Calculated properties

Crystal	Space group	Case	Method	Remark	Result
wurtzite GaN	P63mc	S_N–Fe_Ga complex, charge +1, spin 5/2, about C3v symmetry, nucleus: N with 1 Fe at 1.93 Å and 3 Ga at 1.94 to 1.96 Å, 1.93 Å from the atom with the most spin, mean of 3 alike	PBEsol on HSE06 geometries	-	¹⁴N Fermi contact hyperfine constant 3.12 MHz; axial part b of the ¹⁴N hyperfine interaction (A∥ = a_iso + 2b) 0.85 MHz; e²Qq/h (¹⁴N) -1.01 MHz; site spin magnetisation (Voronoi-cell integration) 0.221 electrons
2H-AlN	-	point defect Re_Al, charge +2, spin 1, about C3v symmetry, nucleus: N with 4 Al at 1.87 to 1.90 Å, 3.72 Å from the atom with the most spin, mean of 6 alike	PBEsol on HSE06 geometries	-	¹⁴N Fermi contact hyperfine constant 0.54 MHz; axial part b of the ¹⁴N hyperfine interaction (A∥ = a_iso + 2b) 0.14 MHz; e²Qq/h (¹⁴N) 0.05 MHz; site spin magnetisation (Voronoi-cell integration) 0.005 electrons
cubic BN	-	Vac_N–Si_B complex, charge +1, spin 1/2, about Cs symmetry, nucleus: N with 3 B at 1.55 to 1.58 Å and 1 Si at 1.81 Å, 2.97 Å from the atom with the most spin, mean of 2 alike	r²SCAN on HSE06 geometries	in a test radical the isotropic part was over 25% off the all-electron value	¹⁴N Fermi contact hyperfine constant 10.3 MHz; axial part b of the ¹⁴N hyperfine interaction (A∥ = a_iso + 2b) 1.40 MHz